Simulation summary

ZrSiO4 in I41/amd, interstitial Li | DD-RSH-CAM (remark: a lower state may be missing; this method missed its lab check) | (+/0) donor level above the valence band 6.66 eV | (+/0) donor level below the conduction band 1.32 eV
gaseous IrCl3(NH2), name: amidotrichloroiridium | ωB97M-V//ωB97X-D3(BJ) | spin multiplicity of the lowest electronic state 2
hydroxylated α-cristobalite SiO2(101) with 4.9 single silanols per nm², reaction O-Hf(NEtMe)3* + H2Se → O-Hf(NEtMe)2(SeH)* + HNEtMe (co-reactant's ligand exchange; following O-H* + Hf(NEtMe)4 → O-Hf(NEtMe)3* + HNEtMe; the grafted Hf is bonded to one O and one OH of the surface), 1.63 nm² cell | r2SCAN+rVV10 (remark: this method missed its lab check on barriers; a lower path may exist; includes a rearrangement after desorption) | max(E_j − E_i) over all states i and later states j of the reaction path, including the desorbed state 0.56 eV
CuAl in C2/m, Cu–vacancy pair on the Al sublattice, cell with β = 125° | PBEsol (remark: the same calculation in r2SCAN missed its lab check on diffusion in compounds; its lowest form is Cu vacancy plus 2 × Cu on Al's site; a lower path may exist) | migration barrier along the a axis 1.65 eV | diffusion activation energy Q along the a axis, defect formation plus migration, stoichiometric composition at 300 °C 2.91 eV | migration barrier along the a axis relative to the lowest metastable state on the path 1.39 eV | migration barrier along b 1.27 eV | E_f + E_m for diffusion along [010], stoichiometric crystal at 300 °C 2.53 eV | E_sp − E_unrec (∥ b), saddle point minus unreconstructed defect 1.00 eV
the aqueous cleavage of the Si-O bond of SiF3-OSi(OH)3 (a cluster model of SiO2) by water (helped by ethylenediamine), 3 further explicit waters, etchant at 1 mol/L, associative path | B3LYP-D4/C-PCM (remark: this method missed its lab check) | ΔG at 25 °C from the lower to the upper of the two points defining the ωB97M-V barrier 52.6 kJ/mol
SiO2/Si(001) (model 3), O atom (bonded to 2 Si at 1.62 to 1.64 Å with an angle of 132°; 3.9 Å from the defect's centre; 1.7 Å into the Si from the interface) at a regular Si-Si bond with added H (charge -1; 0.5 Å into the Si from the interface) in a stack | PBEsol ΔSCF on HSE06 geometries (remark: atoms' shifts narrowly missed their lab check; one small model of the interface; the passivant doesn't stay bonded at the defect; the named bond stays whole, and another breaks; includes this model's interface dipole) | O 1s binding energy shift relative to the average inside the defect-free amorphous SiO2 -1.80 eV | O 1s binding energy shift due to initial-state effects, relative to the line averaged over the interior of the amorphous SiO2 before the defect is introduced -0.47 eV | final-state contribution to the O 1s core-level shift relative to the mean line inside defect-free amorphous SiO2 -1.33 eV
TiN (titanium(III) nitride) in Fm-3m, unsupported (100) film with a thickness of 0.64 nm, made, 3 atomic layers, with 5.6 H atoms/nm² adsorbed in an ordered layer on the top face, 300 K, current along [001] | r2SCAN (remark: not checked against measurements; the adsorbed layer is unstable against desorbing as molecules) | ballistic conductance per unit width 7.16 G₀/nm | ballistic Landauer conductance per cross-sectional area G/A 0.873 ×10¹⁵ S/m² | bulk-normalized ballistic conductance per area 0.775 | conductivity ratio σ/σ_bulk assuming equal, constant relaxation times 0.674 | fraction of the adsorbate-free film's ballistic conductance along the same lattice direction 0.815
cubic diindium trioxide, magnesium-vacancy pair (Mg_In–V_In), charge -1, spin 1/2, on the In site with 6 O at a mean 2.18 Å and the In site with 6 O at a mean 2.19 Å, about C1 symmetry, nucleus: In with 6 O at 2.09 to 2.49 Å, 3.33 Å from the atom with the most spin | r2SCAN on HSE06 geometries | NQCC of ¹¹⁵In 294 MHz | local spin population from Voronoi analysis -0.001 electrons
Si3H8* ⟶ SiH3SiHSiH3* + H* at the Si-terminated (011) facet of RhSi (MnP structure type, lattice constants b < a < c) | optB88-vdW//rev-vdW-DF2 (remark: the same calculation in rev-vdW-DF2 missed its lab check; it probably has a faster way to split) | forward barrier E_a,fwd, referenced to the adsorbed reactant 0.59 eV | transition-state level on the energy profile, with the gas-phase reactant as zero -0.29 eV
interstitial H in amorphous Ga-Zn oxide (Ga:Zn = 1:5), 150-atom sample no. 5 | HSE06 (relaxed in HSE06) + transition-state theory with r2SCAN prefactors (remark: a learned potential made the glass; the activation energy is too high, to judge by measurements) | activation energy of the defect's diffusivity at charge +1, 100 to 400 °C 1.34 eV | log10 of the Arrhenius prefactor of the diffusivity in cm²/s for charge +1 between 100 and 400 °C 0.0
amorphous MoO3 with 4.1 OH/nm² (model of the native oxide on Mo), reaction O-H* + HfCp2Cl2 → O-Hf(C5H5)2Cl* + HCl (HfCp2Cl2 = dichlorobis(cyclopentadienyl)hafnium), 1.46 nm² cell, gas at 10 Pa | transition-state theory on optB88-vdW//r2SCAN+rVV10 (remark: r2SCAN+rVV10 missed its lab check on sticking probabilities; from a constrained structure, not a true saddle; one patch of a glass that a learned potential made; with estimated vibrations) | log10 of the fraction of impinging molecules that react at 250 °C 0.0
aqueous reaction of the F⁻ ion with SiF3-OB(OH)2 (a cluster representing borosilicate glass) that breaks the Si-O bond, 3 further explicit waters, etchant at 1 mol/L, associative path | ωB97M-V/SMD//B3LYP-D4 (remark: this method missed its lab check) | gas-phase electronic energy term in the Gibbs free energy barrier ΔG‡ at 25 °C 133.8 kJ/mol | ΔΔG‡_solv (continuum model, 25 °C) -99.2 kJ/mol | zero-point energy contribution to the Gibbs free energy of activation at 25 °C -6.9 kJ/mol | thermal enthalpy contribution to ΔG‡ at 25 °C -8.4 kJ/mol | −TΔ‡S (25 °C) 18.6 kJ/mol